{"compound": "W2Mo2Te5SSe2", "space_group": "Cm", "system": "Sb substituting for Te (site 4 of 5), 1 in 10", "method": "PBEsol0", "remark": "doubtful", "M_tot per cell [Bohr magnetons]": 0.500, "largest single-site spin moment (m_max) [Bohr magnetons]": 0.117}
{"compound": "Ge3BrI5", "space_group": "P3m1", "system": "In substituting for Ge (site 2 of 3), 16.7% In", "method": "LDA", "remark": "doubtful", "M_tot per cell [Bohr magnetons]": 0.276, "largest single-site spin moment (m_max) [Bohr magnetons]": 0.102}
{"compound": "GaAl3O6", "space_group": "R3", "system": "N substituting for O (site 1 of 2), 1 in 24", "method": "PBE+D3(BJ)", "M_tot per cell [Bohr magnetons]": 1, "largest single-site spin moment (m_max) [Bohr magnetons]": 0.848}
{"compound": "W3MoS8", "space_group": "Pmm2", "system": "Sb substituting for S (site 1 of 4), 1 in 16", "method": "PBE+D3(BJ)", "remark": "doubtful: the moment doesn't fit the electron count, so bands are partly filled on this k-mesh", "M_tot per cell [Bohr magnetons]": 0.871, "largest single-site spin moment (m_max) [Bohr magnetons]": 0.103}
{"compound": "sphalerite-type CdTe", "system": "Sb at the Cd position, 1/16 substitution", "method": "PBEsol", "M_tot per cell [Bohr magnetons]": 0.926, "largest single-site spin moment (m_max) [Bohr magnetons]": 0.139}
{"compound": "GaAl5N6", "space_group": "P31m", "system": "O substituting for N (site 2 of 3), 1 in 18", "method": "PBEsol", "M_tot per cell [Bohr magnetons]": 0.925, "largest single-site spin moment (m_max) [Bohr magnetons]": 0.228}
{"compound": "BiScAl2O6", "space_group": "R3", "system": "neutral Li interstitial, 40-atom cell", "method": "r²SCAN", "remark": "doubtful: the moment doesn't fit the electron count, so bands are partly filled on this k-mesh", "M_tot per cell [Bohr magnetons]": 0.751, "largest single-site spin moment (m_max) [Bohr magnetons]": 0.066}
{"compound": "CuAu-ordered In₀.₅Ga₀.₅Sb", "space_group": "P4̄m2", "system": "neutral vacancy on the Ga sublattice, 32 atoms/cell", "method": "PBE+D3(BJ)", "remark": "doubtful", "M_tot per cell [Bohr magnetons]": 0.013, "largest single-site spin moment (m_max) [Bohr magnetons]": 0.002}
{"compound": "ordered Sc₀.₅In₀.₅N", "space_group": "P4/mmm", "system": "O at the N position (next to 2 In and 4 Sc), 1/16 substitution", "method": "PBE", "remark": "doubtful", "M_tot per cell [Bohr magnetons]": 0.417, "largest single-site spin moment (m_max) [Bohr magnetons]": 0.027}
{"compound": "BiSbTe3", "system": "I substituting for Te (next to 1 Bi and 2 Sb) in a sheet, 1 in 12", "method": "PBE", "remark": "doubtful", "M_tot per cell [Bohr magnetons]": 0.304, "largest single-site spin moment (m_max) [Bohr magnetons]": 0.022}
{"compound": "ordered Cd₀.₅Zn₀.₅O", "space_group": "P3m1", "system": "Cu at the Zn position, at a (0001) biaxial strain of -0.75% (ordered structure's axes), site fraction 1/9", "method": "PBEsol", "M_tot per cell [Bohr magnetons]": 1.074, "largest single-site spin moment (m_max) [Bohr magnetons]": 0.575}
{"compound": "AuCrS₂", "space_group": "R3̄m", "system": "neutral H interstitial, 32 atoms/cell", "method": "PBE", "remark": "doubtful", "M_tot per cell [Bohr magnetons]": 0.004, "largest single-site spin moment (m_max) [Bohr magnetons]": 2.908}